Computed values

Compound; Space group; Case; Functional; Remark; Result
AlGa4Pd; I4/mcm; Ga_{Pd} (q = 0) center, 24-atom supercell; HSE12; doubtful; density of states within about 0.4 eV of the Fermi level 0.229 states/eV per atom
elpasolite LaNaCs2Cl6; Fm-3m; Cl_{i} (q = 0) center, 30-atom supercell; GGA-PBEsol; doubtful: the cell's symmetry or starting geometry may have kept it from a lower structure; largest spin moment on one atom 0.367 μB
Pt7Ag5; C2/m; (001) surface, 20.6 Å film; r2SCAN meta-GGA; -; work function 5.2 eV
AgCa2; I4/mcm; V_{Ca} (q = 0) center, in the silver-rich limit, using a cell of 24 atoms; HSE06 hybrid DFT; doubtful: it includes the strain energy of another functional's geometry; formation energy 1.0 eV
SrSbAsO6; P312; -; SCAN+rVV10; doubtful; hole mass (harmonic mean over directions) 4.399 m_e
Ga4B2P4SbAs; C222; -; MACE-MPA-0 (machine-learned potential); -; "longitudinal speed of sound in a polycrystal 4.930 km/s; transverse speed of sound in a polycrystal 2.573 km/s; elastic Debye temperature 322.4 K"
ordered Hf0.75Zr0.25O2; C2/m; -; DD-RSH-CAM; -; "computed widest gap near the Fermi level 6.779 eV; computed gap between filled and empty levels 6.779 eV"
(001) PtPu surface; Cmcm; 8.5-Å-thick slab; GGA-PBEsol; -; surface energy 1.4 J/m2
WTaS2Se2; Cm; isolated sheet, layer count 1; r2SCAN+D3(BJ); -; density of states within about 0.2 eV of the Fermi level 0.430 states/eV per atom
Rb3K3Cd6As5P; P31m; -; CAM-B3LYP; doubtful: it includes the strain energy of another functional's geometry; energy of mixing from RbKCd2P2 and RbKCd2As2 in the P-3m1 structure 0.900 meV/atom
Ta3TeI7; P63mc; isolated sheet, layer count 1; MGGAC; doubtful; electron effective mass 2.28 m_e
(010) AlGa3BAs5 surface; Cm; 7.7-Å-thick slab; sX-LDA; -; ionization potential 5.6 eV